* sapphire (Al<sub>2</sub>O<sub>3</sub>), native oxygen interstitial complexed with a native oxygen interstitial, charge +1, spin 1/2, about C1 symmetry, nucleus: Al with 5 O at 1.77 to 2.11 Å, 2.48 Å from the atom with the most spin: PBEsol on HSE06 geometries (remark: the sign means little, as η is near 1) ²⁷Al C<sub>Q</sub> -7.21 MHz